* Hf(OEt)4 adsorbed on amorphous SiO2 with 2.1 OSiMe3 and 2.1 OH per nm², undissociated, 0.69 molecules/nm²: r²SCAN+rVV10 (remark: one small patch, and a learned potential made the glass; the surface is metastable, as it has a lower form) shortest bond from adsorbate Hf to surface O 2.43 Å, shortest hydrogen bond (O-H···O, from the surface's H to the acceptor) 2.05 Å, largest change in Hf-O bond length on adsorption 0.055 Å, largest change in C-O bond length on adsorption 0.015 Å
* Hf(OiPr)4 adsorbed on TiN(111), with a full layer of O in the places of the next N, and H on one O in three, coverage 0.62 per nm², intact: rev-vdW-DF2 (remark: an idealized termination) shortest bond from adsorbate Hf to surface O 2.22 Å